First-principles data

1. Si-I, Mn-Au pair (Mn_i–Au_Si), ground-state configuration in each charge state: hybrid DFT (HSE06) minimum principal component of the elastic dipole tensor, charge state -1, Fermi level at the valence band maximum (positive for expansion) 7.3 eV, intermediate principal value of the elastic dipole tensor (positive = expansive) for charge state -1, Fermi level at the VBM 7.3 eV, P_max(q = -1, E_F = E_VBM), largest eigenvalue of the elastic dipole tensor (positive = expansion) 9.1 eV
2. monoclinic Ga2O3, Hf-Fe pair (HfGa–FeGa), ground-state configuration in each charge state: DD-r²SCAN (remark: the supercell may bias an open shell's anisotropy; not checked against measurements) lowest eigenvalue of the elastic dipole tensor in charge state 0 (positive for lattice expansion) 14.4 eV, middle principal value of the elastic dipole tensor P_ij at q = 0 (positive = expands the crystal) 16.1 eV, largest principal value of the elastic dipole tensor in charge state 0 (positive for lattice expansion) 17.2 eV
3. HfSiO4 [I41/amd, tetragonal], vacancy-Y pair (VO–YHf), ground-state configuration in each charge state: DFT (r2SCAN) (remark: not checked against measurements) minimum principal component of the elastic dipole tensor, charge state -1, Fermi level at the valence band maximum (positive for expansion) 3.1 eV, intermediate principal value of the elastic dipole tensor (positive = expansive) for charge state -1, Fermi level at the VBM 8.8 eV, P_max(q = -1, E_F = E_VBM), largest eigenvalue of the elastic dipole tensor (positive = expansion) 9.3 eV
4. cubic Y2O3 [Ia-3], Ge on Y's site next to a vacancy of O, in its lowest form at each charge: hybrid DFT (HSE06) (remark: not checked against measurements) minimum principal component of the elastic dipole tensor, charge state +1, Fermi level at the valence band maximum (positive for expansion) -9.4 eV, intermediate principal value of the elastic dipole tensor (positive = expansive) for charge state +1, Fermi level at the VBM -5.1 eV, P_max(q = +1, E_F = E_VBM), largest eigenvalue of the elastic dipole tensor (positive = expansion) -2.6 eV
5. 4H-SiC, vacancy-Mg pair (VC–MgSi), ground-state configuration in each charge state: DD-r²SCAN (remark: not checked against measurements) minimum principal component of the elastic dipole tensor, charge state +1, Fermi level at the valence band maximum (positive for expansion) 2.3 eV, intermediate principal value of the elastic dipole tensor (positive = expansive) for charge state +1, Fermi level at the VBM 6.9 eV, P_max(q = +1, E_F = E_VBM), largest eigenvalue of the elastic dipole tensor (positive = expansion) 9.5 eV
6. MgO [Fm-3m], N on O's site next to N on O's site, in its lowest form at each charge: hybrid DFT (HSE06) (remark: the supercell may bias an open shell's anisotropy; not checked against measurements) minimum principal component of the elastic dipole tensor, charge state -1, Fermi level at the valence band maximum (positive for expansion) 2.5 eV, intermediate principal value of the elastic dipole tensor (positive = expansive) for charge state -1, Fermi level at the VBM 8.5 eV, P_max(q = -1, E_F = E_VBM), largest eigenvalue of the elastic dipole tensor (positive = expansion) 11.1 eV
7. rutile SnO2, vacancy-Nb pair (VSn–NbSn), ground-state configuration in each charge state: DFT (r2SCAN) (remark: the supercell may bias an open shell's anisotropy; not checked against measurements) minimum principal component of the elastic dipole tensor, charge state -2, Fermi level at the valence band maximum (positive for expansion) 1.1 eV, intermediate principal value of the elastic dipole tensor (positive = expansive) for charge state -2, Fermi level at the VBM 6.6 eV, P_max(q = -2, E_F = E_VBM), largest eigenvalue of the elastic dipole tensor (positive = expansion) 12.2 eV
8. sapphire (Al2O3), La-C pair (LaAl–CAl), ground-state configuration in each charge state: DFT (r2SCAN) (remark: the supercell may bias an open shell's anisotropy; not checked against measurements) lowest eigenvalue of the elastic dipole tensor in charge state 0 (positive for lattice expansion) 18.4 eV, middle principal value of the elastic dipole tensor P_ij at q = 0 (positive = expands the crystal) 31.1 eV, largest principal value of the elastic dipole tensor in charge state 0 (positive for lattice expansion) 48.0 eV